{"compound": "molybdenum substituting for tungsten next to one hydrogen adatom in free-standing monolayer 2H-WSe2", "method": "rev-vdW-DF2", "remark": "the same atoms are lower as another defect; not checked against measurements", "formation energy when neutral (from bcc Mo, H2 gas and bcc W) [eV]": 1.44}
{"compound": "Fe on W's site in free-standing monolayer 2H-WS2", "method": "rev-vdW-DF2", "remark": "its spin or shape changed in this method; not checked against measurements", "charge-neutral formation energy with respect to bcc iron and bcc tungsten [eV]": 3.03}
{"compound": "S-site Sb in free-standing 2H-MoS2 single layer", "method": "HSE06", "remark": "not checked against measurements", "formation energy of the neutral defect relative to solid Sb and α-S [eV]": 2.51}
{"compound": "O_Se point defect in suspended monolayer 1T-SnSe2", "method": "rev-vdW-DF2", "remark": "not checked against measurements", "formation energy of the neutral defect relative to gas-phase O2 and solid Se [eV]": -1.45}
{"compound": "Mg on Mo's site in free-standing monolayer 2H-MoTe2", "method": "r2SCAN+rVV10", "remark": "not checked against measurements", "neutral defect formation energy referenced to hcp Mg and bcc Mo [eV]": 2.03}
{"compound": "monolayer 1T-HfS2 (free-standing) containing CH_S", "method": "r2SCAN+rVV10", "remark": "depends on the cell's size; a lower bound, as the guest's own compounds aren't counted; not checked against measurements", "formation energy for q = 0, Hf-rich, with μ_C set by graphite and μ_H by H2 gas [eV]": 1.33, "formation energy for q = 0, S-rich, with μ_C set by graphite and μ_H by H2 gas [eV]": 3.94}
{"compound": "Nb on B's site in free-standing monolayer h-BN", "method": "rev-vdW-DF2", "remark": "depends on the cell's size; a lower bound, as the guest's own compounds aren't counted; not checked against measurements", "neutral dopant formation energy in B-rich conditions with bcc Nb as the dopant reference [eV]": 6.21, "neutral dopant formation energy in N-rich conditions with bcc Nb as the dopant reference [eV]": 3.66}
{"compound": "freestanding monolayer 2H-MoSe2 with OH at the Se site", "method": "rev-vdW-DF2", "remark": "not checked against measurements", "formation energy when neutral (from O2 gas, H2 gas and solid Se) [eV]": -0.62}